| Compound | Space group | Case | experimental value | Functional | Remark | Result |
|---|---|---|---|---|---|---|
| HfSn4Se9Te | P3m1, no. 156 | - | - | r²SCAN+rVV10 | - | frequency of the lowest Γ-point optical mode (negative values denote imaginary frequencies) 11.80 1/cm |
| HfPdIn | P63/mmc | - | - | r²SCAN+SOC | - | theoretical VBM–CBM gap 0.00 eV |
| L12 PtNi3 | Pm-3m | +2% biaxial strain in the (110) plane, other dimensions held | - | PET-OMat-S (machine-learned potential) | - | frequency of the lowest Γ-point optical mode (negative values denote imaginary frequencies) 134.2 1/cm |
| In4NAs2P | R3m | - | - | PET-OMat-S (machine-learned potential) | - | frequency of the lowest Γ-point optical mode (negative values denote imaginary frequencies) 33.34 1/cm |
| MgCd2STe2 | P3m1, no. 156 | - | - | N12 | - | volume 30.3 Å^3/atom |
| ordered Mg0.5Cd1.5Pd | P6/mmm, no. 191 | on the lattice of MgPd2Zn3 | - | WC | - | density of states within about 0.2 eV of the Fermi energy 0.334 states/eV per atom |
| Rb2Cd2F4BrCl | I4mm, no. 107 | - | - | PBEsol | - | formation energy -2.07 eV atom⁻¹ |
| HfTiSn2C4 | P3m1, no. 156 | - | - | HSE06 | without LO-TO splitting | highest optical phonon frequency at Γ 757 1/cm |
| rock-salt AlN | - | - | AlN (wurtzite, P63mc): refractive index 2.25 (at 400 nm) | HSE06+BSE | - | n(589 nm) with excitonic effects 2.208 |
| KLaTi2O6 | C2/m | - | - | PBEsol | - | static relative permittivity 18.0 |
| Sn2HfSiO8 | Imm2, no. 44 | - | - | PET-MAD-S 1.6 (machine-learned potential) | - | isotropic shear modulus μ (Hill approximation) 109.7 GPa; Young's modulus (Voigt–Reuss–Hill average) 282.7 GPa; Poisson's ratio from the Hill-averaged bulk and shear moduli 0.289; polycrystalline longitudinal sound velocity 7.189 km s⁻¹; S-wave velocity of the polycrystalline material 3.917 km s⁻¹; θ_D^el 583.6 K |
| ilmenite ZnSnO3 | - | - | - | HSE06 | - | volume 11.5 Å^3/atom |
| W2TiCuAl8 | P312, no. 149 | - | - | EAM (force field) | doubtful: it relaxed to a cell whose proportions differ from the given one's by over 8% | bulk elastic modulus 83 GPa |
| ordered Si0.5Ge0.5O2 | P1, no. 1 | at 2 GPa | - | HSE06 | - | length of lattice vector a 4.869 Å; unit-cell edge length b 7.352 Å; unit cell dimension c 7.385 Å; density 3.577 g/cm³; average nearest-neighbor distance ⟨d_NN⟩ 1.647 Å; min. Ge–1NN distance 1.724 Å |
| Cs2SCl4Br2 | I4/mmm | - | - | HLE16 | - | average ε_∞ 3.035; n_∞ (orientational average) 1.742; birefringence Δn (n_e − n_o) 0.110 |
| Pd2InSn | P4/mmm, no. 123 | - | - | vdW-DF-cx | - | volume 18.1 Å^3/atom |
| ScNbSe4 | P2/c, no. 13 | - | - | PBEsol | without LO-TO splitting | highest optical phonon frequency at Γ 277 1/cm |
| LiSnP | P6_3mc, no. 186 | - | - | r2SCAN | - | density of states within about 0.2 eV of the Fermi energy 0.275 states/eV per atom |
| NbTi3C4 | Pmmm, no. 47 | - | - | PBEsol | - | volume 10.2 Å^3/atom |
| AgCu2VSe4 | P-42m, no. 111 | - | - | PBEsol | doubtful | static relative permittivity 8.8 |
| Ti4Zr4BiSb3 | Amm2, no. 38 | - | - | r2SCAN | - | mean interatomic distance between antimony and its 9 nearest neighbouring atoms 2.954 Å |
| Ga4NP2Bi | Pmm2, no. 25 | - | - | HSE06 | - | density of states within about 0.2 eV of the Fermi energy 0.154 states/eV per atom |
| Mg4ZnS4Te | Imm2 | - | - | PBEsol | - | CBM effective mass 0.23 m₀ |
| In2GaAlP4 | I-4, no. 82 | - | - | PET-OMat-S (machine-learned potential) | - | volume 23.4 Å^3/atom |
| Mg3GaN | Pm-3m, no. 221 | - | - | r2SCAN | - | Poisson's ratio from the Hill-averaged bulk and shear moduli 0.210; polycrystalline longitudinal sound velocity 6.902 km s⁻¹; S-wave velocity of the polycrystalline material 4.180 km s⁻¹; θ_D^el 553.0 K |
| Ti2NP | R3m | - | - | PBEsol | doubtful | basal-plane resistivity due to electron-phonon scattering at room temperature 18.27 micro-ohm cm; c-axis electron-phonon resistivity at room temperature 21.56 micro-ohm cm; λ_ep 0.095; electron mean free path (EMFP) at room temperature 31.05 nm |
| CaLaNiCu | Amm2 | -3% uniaxial strain along [001] | - | r2SCAN | - | d_max from Ni to its first coordination shell 2.522 Å; mean transverse normal strain 1.004 % |
| Ca2PtSe | P4/mmm | - | - | r2SCAN | - | volume 25.5 Å^3/atom |
| BaSr4N2S2 | C2/m, no. 12 | - | - | r2SCAN | - | formation energy -1.40 eV atom⁻¹ |
| gamma''-NbNi3 | I4/mmm | -0.5% uniaxial strain along [110] | - | PBEsol | - | frequency of the lowest Γ-point optical mode (negative values denote imaginary frequencies) 181.7 1/cm |
| Cd3HgS3Te | R3m, no. 160 | - | - | r²SCAN+rVV10 | - | CBM effective mass 0.09 m₀ |
| Mo4N3 | R-3m, no. 166 | - | - | PBEsol | - | frequency of the lowest Γ-point optical mode (negative values denote imaginary frequencies) -39.78 1/cm |